Computed values

rev-vdW-DF2 gives the band of the O-H stretch of hydrogen-bonded OH bonded to Hf (one mode per cell) at the reacting site after the step O-Hf(C5H5)2Cl* + H2O → O-Hf(C5H5)2(OH)* + HCl (earlier: HfCp2Cl2 binds at O-H and loses Cl as HCl) on α-cristobalite SiO$_2$(101) surface with 4.9 single silanol groups per nm² (cell area 1.6 nm²) (remark: the product may have lower forms) an avg. bond length (stretching bonds) of 0.978 Å.